{"compound": "O-covered Sc(0001) under a strain of -2%", "method": "r²SCAN (VASP)", "O adatom adsorption energy (1/4 ML) [eV]": -6.63, "work function shift at 1/4 ML coverage [eV]": 0.015}
{"compound": "a Σ13(134) grain boundary in Cu with S for its tight atom", "method": "LDA (VASP, on a learned potential's structure)", "E_seg per defect [eV]": -1.10, "grain boundary excess energy [J/m²]": 0.491}
{"compound": "Ga in a void of the film (site 2, with 1 Ti and 5 Si as neighbours) at a contact of amorphous Ti0.50Si0.50 on Si, sample 4", "method": "a tunnelling model on r²SCAN (VASP, relaxed)", "log10(contact resistivity in ohm-cm²)": -8.36}
{"compound": "Al substituting for Ge in plane 5 (site 3, 1 Ge and 3 Si neighbors) at the a-Ti0.50(Si,Ge)0.50/Si0.5Ge0.5 interface, sample 4", "method": "r²SCAN", "excess volume introduced by the dopant [Å³]": -1.16, "energy change remaining after removal of the dopant [eV]": 0.0016, "size of the volume change retained after the dopant is taken out [Å³]": 1.1}
{"compound": "O* on Ni(111)", "method": "r²SCAN (VASP)", "O adatom adsorption energy (1/4 ML) [eV]": -2.42, "incremental adsorption energy of O from 1/4 to 1/2 ML coverage [eV]": -1.62, "differential Ead of O (θ from 1/2 to 1 ML) [eV]": 0.0875, "work function shift at 1/4 ML coverage [eV]": 0.93, "O–surface stretching frequency at 1/4 ML [1/cm]": 524}
{"compound": "oxygen diffusion via O–Si⁴⁺–O around site 76 of amorphous SiO2 model A (Si–O–Si bond angles of 137° and 158°)", "method": "PET-MAD (a learned potential)", "total-energy change for the migration step [eV]": 0.543, "migration energy [eV]": 1.82}
{"compound": "Cu Σ11(113) with B_i at GB site 1", "method": "PET-MAD (a learned potential)", "E_seg per defect [eV]": -0.84, "grain boundary excess energy [J/m²]": -0.926, "grain boundary excess volume [angstrom]": 0.447}
{"compound": "(11-21) ruthenium grain boundary with one atom removed from the small-volume site per 2-fold cell", "method": "PET-MAD (a learned potential)", "E_seg per defect [eV]": 0.0342, "grain boundary excess energy [J/m²]": 1.56, "grain boundary excess volume [angstrom]": 0.277}